{"compound": "α-cristobalite SiO2(101) surface with 4.9 single silanol groups/nm²", "system": "reaction O-H* + SnMe4 → O-SnMe3* + CH4 (first ligand exchange), 1.63 nm² supercell", "method": "HSE06-D3(BJ)//r²SCAN+rVV10 with a CCSD(T) cluster correction", "remark": "not checked against measurements", "energy change on reactant adsorption (adsorbed minus separated) [eV]": -0.54, "E_rxn (non-interacting reactants to non-interacting products) [eV]": -1.36, "E(adsorbed products before desorption) − E(separated reactants) [eV]": -1.51, "volatile by-product desorption energy [eV]": 0.15}
{"compound": "H-covered Si(111)", "system": "reaction SiH3CH3(g) + H* → SiH2CH3* + H2(g) (exchange with a surface group; the two bonds swap partners) at a surface Si atom, 1.15 nm² cell", "method": "ωB97M-V//r²SCAN+rVV10", "remark": "not checked against measurements", "energy of adsorption before reaction, with negative values for bound states [eV]": -0.22, "reaction energy with both reactants and products at infinite separation [eV]": -0.16, "energy of reaction from isolated reactants to adsorbed products, before any product desorbs [eV]": -0.20, "energy of desorption of the gaseous product [eV]": 0.04}
{"compound": "clean Ge(111)-2x2, adatom model", "system": "reaction SnH4(g) → SnH3* + H* (dissociative adsorption; SnH3 goes to the Ge rest atom and H to the Ge adatom) at an adatom and the nearest rest atom (bare Ge and bare Ge), 1.66 nm² surface cell", "method": "RPBE//r²SCAN+rVV10", "remark": "not checked against measurements", "energy of adsorption before reaction, with negative values for bound states [eV]": 0.16, "reaction energy from separated reactants to product [eV]": -0.56}